Computed values

monoclinic InZr2S4 (P2/m) was studied in r2SCAN, where its spectral width of the transparent region above the lowest plasmon frequency equals 0.00 eV, its photon-energy span of the hyperbolic band equals 0.45 eV, its chroma C* equals 11, its perceptual lightness L* equals 60, its redness (a*) equals -2 and its b* color value (+ yellow, − blue) equals -11.
monoclinic Tm5S7 (C2/m) was studied in r²SCAN+rVV10, where its spectral width of the transparent region above the lowest plasmon frequency equals 0.17 eV, its photon-energy span of the hyperbolic band equals 0.59 eV, its chroma C* equals 9, its perceptual lightness L* equals 46, its redness (a*) equals 2 and its b* color value (+ yellow, − blue) equals -8.
Within r2SCAN, hexagonal Rb3O (P63/mcm) is found to have a spectral width of the transparent region above the lowest plasmon frequency of 0.15 eV, a photon-energy span of the hyperbolic band of 0.00 eV, a chroma C* of 28, a perceptual lightness L* of 40, a redness (a*) of 4 and a b* color value (+ yellow, − blue) of 27.
Within r²SCAN+rVV10, hexagonal Cs6Hg4Cd (P63mc) is found to have a spectral width of the transparent region above the lowest plasmon frequency of 0.00 eV, a photon-energy span of the hyperbolic band of 0.00 eV, a chroma C* of 8, a perceptual lightness L* of 65, a redness (a*) of -7 and a b* color value (+ yellow, − blue) of 4.
Within r2SCAN, VO2(M1) (P21/c) is found to have a spectral width of the transparent region above the lowest plasmon frequency of 0.00 eV, a photon-energy span of the hyperbolic band of 0.02 eV, a chroma C* of 19, a perceptual lightness L* of 45, a redness (a*) of -8 and a b* color value (+ yellow, − blue) of -17.
Within r2SCAN, orthorhombic HfTi3N4 (Cmmm) is found to have a spectral width of the transparent region above the lowest plasmon frequency of 0.00 eV, a photon-energy span of the hyperbolic band of 0.00 eV, a chroma C* of 45, a perceptual lightness L* of 89, a redness (a*) of -7 and a b* color value (+ yellow, − blue) of 45.
Ba6Ti7Ta9O42 (Cm) was studied in r2SCAN, where its spectral width of the transparent region above the lowest plasmon frequency equals 3.25 eV, its photon-energy span of the hyperbolic band equals 0.00 eV, its chroma C* equals 3, its perceptual lightness L* equals 46, its redness (a*) equals 1 and its b* color value (+ yellow, − blue) equals -3.
Within r2SCAN, monoclinic Sc5GeTe5 (C2/m) is found to have a spectral width of the transparent region above the lowest plasmon frequency of 0.08 eV, a photon-energy span of the hyperbolic band of 0.00 eV, a chroma C* of 1, a perceptual lightness L* of 69, a redness (a*) of -1 and a b* color value (+ yellow, − blue) of -1.
Within r²SCAN+rVV10, trigonal SrLaTe2 (P-3m1) is found to have a spectral width of the transparent region above the lowest plasmon frequency of 0.00 eV, a photon-energy span of the hyperbolic band of 0.26 eV, a chroma C* of 13, a perceptual lightness L* of 43, a redness (a*) of 6 and a b* color value (+ yellow, − blue) of -11.
tetragonal Sc4TiN5 (I4/mmm) was studied in r2SCAN, where its spectral width of the transparent region above the lowest plasmon frequency equals 0.33 eV, its photon-energy span of the hyperbolic band equals 0.00 eV, its chroma C* equals 8, its perceptual lightness L* equals 58, its redness (a*) equals -6 and its b* color value (+ yellow, − blue) equals -5.
rhombohedral Mg5Ta3N8 (R-3m) was studied in r2SCAN, where its spectral width of the transparent region above the lowest plasmon frequency equals 0.25 eV, its photon-energy span of the hyperbolic band equals 0.11 eV, its chroma C* equals 8, its perceptual lightness L* equals 53, its redness (a*) equals -2 and its b* color value (+ yellow, − blue) equals -8.
Within r2SCAN, orthorhombic Nb3WSe2S6 (Imm2) is found to have a spectral width of the transparent region above the lowest plasmon frequency of 0.00 eV, a photon-energy span of the hyperbolic band of 0.07 eV, a chroma C* of 8, a perceptual lightness L* of 64, a redness (a*) of -2 and a b* color value (+ yellow, − blue) of -8.
CsPd2Sb (Pmmn) was studied in r²SCAN+rVV10, where its spectral width of the transparent region above the lowest plasmon frequency equals 0.00 eV, its photon-energy span of the hyperbolic band equals 1.69 eV, its chroma C* equals 8, its perceptual lightness L* equals 67, its redness (a*) equals 7 and its b* color value (+ yellow, − blue) equals -5.
Y4Bi3Te (I4/mmm) was studied in r2SCAN, where its spectral width of the transparent region above the lowest plasmon frequency equals 0.00 eV, its photon-energy span of the hyperbolic band equals 0.00 eV, its chroma C* equals 1, its perceptual lightness L* equals 68, its redness (a*) equals -1 and its b* color value (+ yellow, − blue) equals -1.
Cs12K3Au4 (Im-3m) was studied in r2SCAN, where its spectral width of the transparent region above the lowest plasmon frequency equals 0.10 eV, its photon-energy span of the hyperbolic band equals 0.00 eV, its chroma C* equals 42, its perceptual lightness L* equals 51, its redness (a*) equals 26 and its b* color value (+ yellow, − blue) equals 33.
Within r2SCAN, Sr4V3O10 (I4/mmm) is found to have a spectral width of the transparent region above the lowest plasmon frequency of 1.35 eV, a photon-energy span of the hyperbolic band of 0.14 eV, a chroma C* of 15, a perceptual lightness L* of 44, a redness (a*) of -1 and a b* color value (+ yellow, − blue) of -15.